Calculated properties

PET-OMAD-S (machine-learned potential) gives Mg2SSe [R-3m] a V/N of 18.8 A^3/atom.

MACE-MPA-0 (machine-learned potential) predicts that trigonal Ti$_2$Se$_2$STe [P3m1, trigonal] (remark: doubtful: it includes the strain energy of another functional's geometry) has a mixing energy relative to Ti$_2$Se$_3$Te and Ti$_2$S$_3$Te in the P3m1 structure of 6.807 meV/atom.